{"compound": "cubic intermetallic ScCu5", "space_group": "F-43m", "method": "PBEsol", "resistivity times mean free path, ρλ (mean over directions) [10⁻¹⁶ Ω m²]": 14.13, "Poisson's ratio (Hill average)": 0.345, "longitudinal speed of sound in a polycrystal [km/s]": 5.135, "transverse speed of sound in a polycrystal [km/s]": 2.497, "elastic Debye temperature [K]": 355.4}
{"compound": "tetragonal intermetallic TaNi2Cu", "space_group": "I4/mmm", "system": "at the lattice parameters of HfNi2Cu", "method": "PBEsol", "resistivity times mean free path, ρλ (mean over directions) [10⁻¹⁶ Ω m²]": 19.40, "resistivity times mean free path, ρλ (in the basal plane) [10⁻¹⁶ Ω m²]": 21.06, "resistivity times mean free path, ρλ (along c) [10⁻¹⁶ Ω m²]": 16.77}
{"compound": "rhombohedral MgZr2C (magnesium zirconium carbide)", "space_group": "R3m", "method": "PBEsol", "resistivity times mean free path, ρλ (mean over directions) [10⁻¹⁶ Ω m²]": 17.62, "resistivity times mean free path, ρλ (in the basal plane) [10⁻¹⁶ Ω m²]": 15.02, "resistivity times mean free path, ρλ (along c) [10⁻¹⁶ Ω m²]": 26.97, "Poisson's ratio (Hill average)": 0.376}
{"compound": "tetragonal intermetallic TaNiGa", "space_group": "I4mm", "method": "PBEsol", "resistivity times mean free path, ρλ (mean over directions) [10⁻¹⁶ Ω m²]": 10.64, "resistivity times mean free path, ρλ (in the basal plane) [10⁻¹⁶ Ω m²]": 10.61, "resistivity times mean free path, ρλ (along c) [10⁻¹⁶ Ω m²]": 10.71, "Poisson's ratio (Hill average)": 0.323, "longitudinal speed of sound in a polycrystal [km/s]": 4.918, "transverse speed of sound in a polycrystal [km/s]": 2.515}
{"compound": "MoCu2Al", "space_group": "P4mm", "method": "PBEsol", "resistivity times mean free path, ρλ (mean over directions) [10⁻¹⁶ Ω m²]": 11.56, "resistivity times mean free path, ρλ (in the basal plane) [10⁻¹⁶ Ω m²]": 10.22, "resistivity times mean free path, ρλ (along c) [10⁻¹⁶ Ω m²]": 15.68, "Poisson's ratio (Hill average)": 0.328, "longitudinal speed of sound in a polycrystal [km/s]": 5.832, "transverse speed of sound in a polycrystal [km/s]": 2.950}
{"compound": "hexagonal intermetallic ScPtGa", "space_group": "P-6m2", "method": "PBEsol", "resistivity times mean free path, ρλ (mean over directions) [10⁻¹⁶ Ω m²]": 11.68, "resistivity times mean free path, ρλ (in the basal plane) [10⁻¹⁶ Ω m²]": 18.08, "resistivity times mean free path, ρλ (along c) [10⁻¹⁶ Ω m²]": 6.839, "Poisson's ratio (Hill average)": 0.327, "longitudinal speed of sound in a polycrystal [km/s]": 4.358, "transverse speed of sound in a polycrystal [km/s]": 2.209}
{"compound": "SrMgAuAg", "space_group": "R3m", "method": "PBEsol", "resistivity times mean free path, ρλ (mean over directions) [10⁻¹⁶ Ω m²]": 13.23, "resistivity times mean free path, ρλ (in the basal plane) [10⁻¹⁶ Ω m²]": 11.03, "resistivity times mean free path, ρλ (along c) [10⁻¹⁶ Ω m²]": 22.05, "Poisson's ratio (Hill average)": 0.286, "longitudinal speed of sound in a polycrystal [km/s]": 3.211, "transverse speed of sound in a polycrystal [km/s]": 1.758}
{"compound": "tetragonal intermetallic NbCu3", "space_group": "P4/mmm", "method": "PBEsol", "resistivity times mean free path, ρλ (mean over directions) [10⁻¹⁶ Ω m²]": 8.344, "resistivity times mean free path, ρλ (in the basal plane) [10⁻¹⁶ Ω m²]": 6.692, "resistivity times mean free path, ρλ (along c) [10⁻¹⁶ Ω m²]": 16.48, "Poisson's ratio (Hill average)": 0.337, "longitudinal speed of sound in a polycrystal [km/s]": 5.292, "transverse speed of sound in a polycrystal [km/s]": 2.624}
{"compound": "NbTi2", "space_group": "Fd-3m", "method": "PBEsol", "resistivity times mean free path, ρλ (mean over directions) [10⁻¹⁶ Ω m²]": 7.879}
{"compound": "W2IrRu", "space_group": "P4/mmm", "method": "PBEsol", "resistivity times mean free path, ρλ (mean over directions) [10⁻¹⁶ Ω m²]": 5.957, "resistivity times mean free path, ρλ (in the basal plane) [10⁻¹⁶ Ω m²]": 4.947, "resistivity times mean free path, ρλ (along c) [10⁻¹⁶ Ω m²]": 10.07, "Poisson's ratio (Hill average)": 0.284, "longitudinal speed of sound in a polycrystal [km/s]": 5.559, "transverse speed of sound in a polycrystal [km/s]": 3.051}
{"compound": "tetragonal intermetallic RuCu", "space_group": "I4_1/amd", "method": "PBEsol", "resistivity times mean free path, ρλ (mean over directions) [10⁻¹⁶ Ω m²]": 6.622, "resistivity times mean free path, ρλ (in the basal plane) [10⁻¹⁶ Ω m²]": 6.343, "resistivity times mean free path, ρλ (along c) [10⁻¹⁶ Ω m²]": 7.258, "Poisson's ratio (Hill average)": 0.348, "longitudinal speed of sound in a polycrystal [km/s]": 5.762, "transverse speed of sound in a polycrystal [km/s]": 2.778}
{"compound": "TaTi2Ru", "space_group": "P4/mmm", "method": "PBEsol", "resistivity times mean free path, ρλ (mean over directions) [10⁻¹⁶ Ω m²]": 8.083, "resistivity times mean free path, ρλ (in the basal plane) [10⁻¹⁶ Ω m²]": 6.408, "resistivity times mean free path, ρλ (along c) [10⁻¹⁶ Ω m²]": 16.94, "Poisson's ratio (Hill average)": 0.312, "longitudinal speed of sound in a polycrystal [km/s]": 5.401, "transverse speed of sound in a polycrystal [km/s]": 2.825}
{"compound": "tetragonal intermetallic WRhCu2", "space_group": "P4/mmm", "method": "PBEsol", "resistivity times mean free path, ρλ (mean over directions) [10⁻¹⁶ Ω m²]": 7.314, "resistivity times mean free path, ρλ (in the basal plane) [10⁻¹⁶ Ω m²]": 6.121, "resistivity times mean free path, ρλ (along c) [10⁻¹⁶ Ω m²]": 11.98, "Poisson's ratio (Hill average)": 0.400, "longitudinal speed of sound in a polycrystal [km/s]": 4.809, "transverse speed of sound in a polycrystal [km/s]": 1.964}
{"compound": "trigonal intermetallic Ru3Cu2Ag", "space_group": "P3m1", "system": "at the lattice parameters of Ru3Ir2Ag", "method": "r2SCAN", "resistivity times mean free path, ρλ (mean over directions) [10⁻¹⁶ Ω m²]": 7.797, "resistivity times mean free path, ρλ (in the basal plane) [10⁻¹⁶ Ω m²]": 6.078, "resistivity times mean free path, ρλ (along c) [10⁻¹⁶ Ω m²]": 17.95}
{"compound": "tetragonal BaPdTe2 (barium palladium telluride)", "space_group": "I-4m2", "method": "r2SCAN", "resistivity times mean free path, ρλ (mean over directions) [10⁻¹⁶ Ω m²]": 30.55, "resistivity times mean free path, ρλ (in the basal plane) [10⁻¹⁶ Ω m²]": 27.80, "resistivity times mean free path, ρλ (along c) [10⁻¹⁶ Ω m²]": 38.06, "Poisson's ratio (Hill average)": 0.321, "longitudinal speed of sound in a polycrystal [km/s]": 3.438, "transverse speed of sound in a polycrystal [km/s]": 1.764}
{"compound": "tetragonal intermetallic WVIr2", "space_group": "P4/mmm", "method": "PBEsol", "resistivity times mean free path, ρλ (mean over directions) [10⁻¹⁶ Ω m²]": 6.178, "resistivity times mean free path, ρλ (in the basal plane) [10⁻¹⁶ Ω m²]": 5.401, "resistivity times mean free path, ρλ (along c) [10⁻¹⁶ Ω m²]": 8.675, "Poisson's ratio (Hill average)": 0.282, "longitudinal speed of sound in a polycrystal [km/s]": 5.486, "transverse speed of sound in a polycrystal [km/s]": 3.021}